Within r2SCAN, SrCaZn (space group Pnma) is found to have a volumetric mass density of 2.91 g cm⁻³, an E_compound − E_competing phases of 22 meV per atom, an E_coh of 1.93 eV/atom and an electronic density of states at the Fermi level N(E_F) of 1.03 per eV per atom.

Na3Ag2In9 (space group #71) was studied in r2SCAN, where its shear modulus G equals 16 GPa and its Young modulus equals 42 GPa.

Within r2SCAN, Pd2AsTe (space group #14) is found to have a current spin polarization P (majority minus minority) of 0.00 %, a lowest plasma frequency ω_p along any direction of 2.51 eV, a largest principal value of the plasma frequency tensor of 4.06 eV, a ρλ product of 20.2 10⁻¹⁶ Ω m², a minimum ρλ over the transport axes of 13.9 10⁻¹⁶ Ω m² and a resistivity–mean free path product along the least favorable axis of 30.3 10⁻¹⁶ Ω m².

Sc5SiSe5 (space group #12) was studied in r2SCAN, where its minimum principal-axis plasma energy ħω_p,min equals 2.55 eV, its ratio of the second-largest to the largest principal plasma energy equals 0.91, its flat-surface solar absorptance equals 66 %, its light transmittance τ_v of a layer of thickness 200 nm under daylight illumination equals 0.00 %, its plasmonic FOM (−Re ε/Im ε) at 555 nm equals 0.00 and its R(555 nm) equals 32 %.

MnCo (space group #221) was studied in r2SCAN, where its compression modulus equals 206 GPa.

Hf4O(010) surface (space group #64) was studied in r2SCAN, where its surface energy γ equals 1.94 J m⁻².

Within r2SCAN+rVV10, KScH2As2O8 (space group #15) is found to have a compression modulus of 50 GPa.

Within anisotropic Eliashberg theory in r2SCAN, SrRhGe2 (space group #63) is found to have a T_c (anisotropic Eliashberg, r2SCAN) of 3.3 K.